According to PBEsol, orthorhombic Au2CsP (110) (Cmcm, orthorhombic) (8.7 Å slab) has an IP of 3.6 eV. According to HSE06, N substituting for O (site 1 of 2) in NaBaBO3 (C2/m) (1 in 24) has an a-axis length of 9.579 angstrom, a lattice parameter b of 5.564 angstrom, a unit-cell parameter c of 6.228 angstrom, an average distance from the impurity site to its closest neighbour of 1.436 angstrom and a relative change in volume per atom of 0.652 %. At the HSE06 level, a neutral scandium vacancy defect in cubic FeScBa2O6 (Fm-3m, cubic) (supercell of 40 atoms) (remark: not the ground state) shows a computed largest spacing between adjacent energy levels near the Fermi level of 0.984 eV, a computed E_gap (HOMO-LUMO) of 0.000 eV, a net spin magnetisation per cell of 15 μ_B and a highest spin moment of any atom of 2.758 μ_B. At the TM level, orthorhombic TaGaO4 (100) (Pna21, orthorhombic) (8.4 Å slab) shows an E_vac − E_CBM of 4.4 eV. According to PBEsol, Sn substituting for In (next to 4 As) in In4AlN2As3 (Cm) (1 in 12) has a substitution energy E_sub of 0.1 eV. At the rVV10 level, N substituting for S (site 5 of 5) in Zr4S5SeTe2 (Pm) (1 in 15) shows a DOS within ~0.4 eV of E_F of 0.159 states/eV per atom. According to PBEsol, zircon-type CrTmO4 (110) (5.0 Å slab) has an E_vac − E_F of 5.0 eV. According to PET-OMAD-S (machine-learned potential), triclinic PbAl7Cu4Ca (P1, triclinic) (middle dopant–dopant configuration) has an energy of the pair relative to the two isolated defects of -0.280 eV. According to Stillinger-Weber (force field), trigonal Zn3HgS3Te (P3m1, trigonal) has a bulk modulus K of 96 GPa. At the sX-LDA level, cadmium replacing ruthenium in tetragonal RuSrO3 (I4/mcm, tetragonal) (sublattice concentration 1/8) shows a net spin magnetisation per cell of 20 μ_B and a highest spin moment of any atom of 2.761 μ_B. According to OFR2, a neutral silver vacancy defect in tetragonal AgPd2Zr (P4/mmm, tetragonal) (supercell of 32 atoms) has a DOS within ~0.4 eV of E_F of 0.442 states/eV per atom. At the SevenNet-0+D3(BJ) (machine-learned potential) level, scandium replacing tantalum in monoclinic TaLaO4 (sublattice concentration 1/4) shows a substitution energy E_sub of 3.6 eV.